Calculations on InCrTe₄ (P2/m, monoclinic) (cell parameters taken from CrAuTe₄) with DFT (PBEsol) yield a mean distance to the nearest neighbour of 2.701 Å and a mean distance from the In site to its 4 nearest neighbours of 2.928 Å. Calculations on 1T-PdSe₂ (under uniaxial strain of +2.4% in the [0001] direction, other dimensions fixed) with r2SCAN meta-GGA yield a mean distance to the nearest neighbour of 2.529 Å, a shortest distance from Se to its first shell of neighbours of 2.529 Å and a longest distance from Se to its first shell of neighbours of 2.529 Å. Calculations on Ir₆NbTa (P-6m2, hexagonal) (+4.5% biaxial strain in (0001), no Poisson relaxation) with r2SCAN meta-GGA yield a mean distance to the nearest neighbour of 2.781 Å, a shortest distance from Ir to its first shell of neighbours of 2.773 Å and a longest distance from Ir to its first shell of neighbours of 2.950 Å. With HSE06 hybrid DFT, we obtain for Sr₄Ba₂N₃H₃ (C2/m, monoclinic) (+1.5% biaxial strain in (010), no Poisson relaxation) a mean distance to the nearest neighbour of 2.645 Å, a shortest distance from N to its first shell of neighbours of 2.555 Å and a longest distance from N to its first shell of neighbours of 2.705 Å. With r2SCAN meta-GGA, we obtain for GaHf₂N (R-3m, rhombohedral) (under uniaxial strain of -1.5% in the [11-20] direction, other dimensions fixed) a mean distance to the nearest neighbour of 2.377 Å, a shortest distance from N to its first shell of neighbours of 2.219 Å and a longest distance from N to its first shell of neighbours of 2.239 Å. Calculations on MnF3 (C2/c) (spins up-down-up-down) with DFT (PBEsol) yield a mean distance to the nearest neighbour of 1.910 Å. With DFT (PBEsol), we obtain for Fe3Al2 (Fdd2) (-2.4% biaxial strain in the (010) plane, other dimensions held) a mean distance to the nearest neighbour of 2.413 Å, a shortest distance from Al to its first shell of neighbours of 2.422 Å and a longest distance from Al to its first shell of neighbours of 2.966 Å. Calculations on zircon-type VBiO₄ (+1.6% biaxial strain in (100), no Poisson relaxation) with HSE06 hybrid DFT yield a mean distance to the nearest neighbour of 1.824 Å, a shortest distance from V to its first shell of neighbours of 1.707 Å and a longest distance from V to its first shell of neighbours of 1.716 Å. Calculations on AlIn₂N₂As (P3m1, trigonal) (+2% biaxial strain in (0001), no Poisson relaxation) with r2SCAN meta-GGA yield a mean distance to the nearest neighbour of 2.136 Å, a shortest distance from As to its first shell of neighbours of 2.370 Å and a longest distance from As to its first shell of neighbours of 2.709 Å. Calculations on AsS2 (C2/m) (+2% uniaxial strain along [010], other dimensions held) with HSE06+D3 yield a mean distance to the nearest neighbour of 2.160 Å, a shortest distance from S to its first shell of neighbours of 2.051 Å and a longest distance from S to its first shell of neighbours of 2.214 Å. With DFT (PBEsol), we obtain for Mn2FePd6 (Fmmm) (+4.5% shear strain between [100] and [010]) (remark: not the ground state) a mean distance to the nearest neighbour of 2.569 Å, a shortest distance from Mn to its first shell of neighbours of 2.571 Å and a longest distance from Mn to its first shell of neighbours of 2.805 Å. Calculations on Si2PN3 (P21) (on the lattice of Ge2PN3) with r2SCAN meta-GGA yield a mean distance to the nearest neighbour of 1.689 Å and a mean distance from the Si site to its 3 nearest neighbours of 1.845 Å. With r2SCAN meta-GGA, we obtain for Bi2S3O10 (C2/c) (on the lattice of Bi2Se3O10) a mean distance to the nearest neighbour of 1.613 Å and a mean distance from the S site to its first shell of neighbours of 1.525 Å. Calculations on NiGe₄ (P3₁21, trigonal) (+2% biaxial strain in (0001), no Poisson relaxation) with r2SCAN meta-GGA yield a mean distance to the nearest neighbour of 2.504 Å, a shortest distance from Ge to its first shell of neighbours of 2.479 Å and a longest distance from Ge to its first shell of neighbours of 3.048 Å. Calculations on a sheet of Cd2SeTe with rev-vdW-DF2 yield a mean distance to the nearest neighbour of 2.825 Å, a height between the outermost atoms of 9.852 Å, a lattice constant a of 4.049 Å and a mean distance from the Cd site to its first shell of neighbours of 2.851 Å. Calculations on W₃VSe₈ (Pmm2, orthorhombic) (-1.5% biaxial strain in (010), no Poisson relaxation) with r2SCAN+D3(BJ) yield a mean distance to the nearest neighbour of 2.499 Å, a shortest distance from Se to its first shell of neighbours of 2.460 Å and a longest distance from Se to its first shell of neighbours of 2.522 Å.